formula  symmetry  case  method  remark  result
C2/m β-Ga2O3 with 4.17% Ta-for-Ga substitution (1.6×10²¹ dopants per cm³)  -  supercell with periodic neutral dopants, first shell 6 O, lattice vectors of the undoped host (r2SCAN), mirror (m) site symmetry  DFT (r2SCAN)  not checked against measurements  mean linear strain ε_lin if the fixed-cell constraint were released 0.684 %; strain along the a lattice vector with the cell unconstrained 0.529 %; εb, dopant-induced strain along b with the cell relaxed 0.965 %; strain perpendicular to the a–b plane if the cell were allowed to relax 0.556 %; solute lattice expansion coefficient (linear strain per solute number density) 4.31 Å³; calculated shift in band-gap energy when only the dopants' lattice strain is included -0.162 eV
a-In-Ga-O (cation ratio In:Ga = 2:1)  -  Ga atom (bonded to 5 O; 3.78 Å from the defect) at interstitial H (charge +1; as a hydroxyl; nearest metals Ga at 2.4 Å, In at 2.6 Å, Ga at 2.7 Å, In at 2.7 Å and Ga at 2.8 Å)  DFT (r2SCAN)  such values missed their lab check; a learned potential made the glass  ⁷¹Ga NMR quadrupolar coupling parameter C_Q 8.1 MHz; EFG asymmetry parameter η 0.83
Lu-doped monoclinic HfO2 (P21/c) with Lu on 6.25% of cation sites and charge-compensating vacancies on 1.56% of O sites  -  in-plane cell vectors of the polar phase's (001) plane scaled by -2% biaxial strain, own orientation of lowest energy, one special quasi-random Hf30Lu2O63 cell  HSE06 on r2SCAN+rVV10 geometries  not checked against measurements  calculated Eg (counting any defect levels) 5.18 eV
PtAl  P213  rearranged defect that replaces one Al with N  DFT (r2SCAN)  -  Δr(N, nearest ideal Pt site) 1.01 Å
V-substituted SiGe (F-43m, Ge-site dopant fraction 6.25%, dopant concentration 1.5×10²¹ cm⁻³)  -  ordered alloy, neutral dopants in a periodic supercell, undoped r2SCAN lattice parameters, -43m site symmetry  DFT (r2SCAN)  not checked against measurements  mean V nearest-neighbour bond length 2.440 Å; shift of V away from its nominal lattice site 0.00 Å; total magnetization per dopant atom 2.11 μ_B; average nearest-neighbor distance of the replaced atom in the undoped crystal 2.402 Å
(111) face of bare gold  -  ordered monolayer of the phosphonic acid C6H2F5O3P (R-PO(OH)2 → RPO3H* + ½ H2, R = pentafluorophenyl), surface density 2.75 molecules per nm², 1 in each cell  r2SCAN+rVV10 on rev-vdW-DF2 geometries  not checked against measurements; without the herringbone reconstruction  monolayer formation energy per molecule from the uncoated substrate and the vapor (negative values favorable) -0.83 eV; substrate work function before coating 5.28 eV
layer-ordered wurtzite AlN with dopants filling adjoining basal planes in succession (Mg on 25% and Hf on 25% of all cation sites)  -  Al24Mg12Hf12N48 supercell, cell shape and volume relaxed to zero stress  hybrid DFT (HSE06)  the same calculation in r2SCAN+rVV10 missed its lab check  electromechanical coupling coefficient k_t² 9.5 %
substrate-free Hf0.5Zr0.5O2 film with a thickness of 6 cation layers, cut parallel to the (010) plane of the polar Pca21 crystal  -  polarization along c, alternating Hf and Zr planes, 1 O per 27 Å² cell on each surface replaced by 2 Cl each  PBEsol on r2SCAN+rVV10 geometries  not checked against measurements; the bare film is only metastable  ΔE_rxn per O exchanged for 2 Cl (clean-slab reference, HCl consumed, H2O formed, negative if favored) -1.404 eV
a-In-Ga-O (cation ratio In:Ga = 3:1)  -  In atom (bonded to 5 O; to 6 O without the defect; 2.77 Å from the defect) at an O vacancy holding one H (charge +1; as H on metal; the missing O was bonded to 3 In and 1 Ga; nearest metals Ga at 1.8 Å, In at 2.2 Å, In at 2.3 Å, In at 2.8 Å and Ga at 3.4 Å)  DFT (r2SCAN)  such values missed their lab check, which had only other elements; a learned potential made the glass  ¹¹⁵In quadrupolar coupling constant C_Q -190 MHz; EFG asymmetry parameter η 0.35
amorphous indium gallium zinc oxide with an atomic ratio of In:Ga:Zn = 2:1:2  -  In atom (bonded to 5 O at 2.06 to 2.23 Å), pristine, quenched model 6  HSE06 on r2SCAN geometries  such values missed their lab check, which had only other elements; a learned potential made the glass  ¹¹⁵In quadrupolar coupling constant C_Q -267 MHz
Si(100)-(2×1):H surface (one H per dimer atom) after substitution of I for H at 5.1 sites/nm²  -  recoil ejection of SiI from the surface, kick along the outward normal to the group SiI as a whole, which has 3 Si-Si bonds to the surface and whose Si lies 2.35 Å below the highest atom, 1.18 nm² cell at 0 K, one trajectory after a recoil of 28.13 eV, the departing fragment being the kicked atoms with any ligands that hung on them, less any that have broken away  r2SCAN molecular dynamics  -  E_kin,n of the outgoing fragment at 66.31 fs 19.40 eV; E_kin,n of the outgoing fragment at 76.52 fs 18.92 eV; E_kin,n of the outgoing fragment at 127.59 fs 1.60 eV; E_kin,n of the outgoing fragment at 142.76 fs 1.58 eV
a 4-atom Co cluster on α-cristobalite SiO2(101) with 4.9 NH2 per nm²  -  lowest flat-lying form  r2SCAN+rVV10  may include a change of the surface itself; the surface is metastable, as it has a lower form; the flat form isn't level  smallest Co-Co separation within the cluster 2.15 Å; d_min to surface N 1.94 Å; cluster charge by Bader (QTAIM) partitioning 0.24 e; cluster net spin magnetic moment from Hirshfeld analysis 6.2 μ_B; E_adh, frozen free-cluster reference (positive = bound) 2.06 eV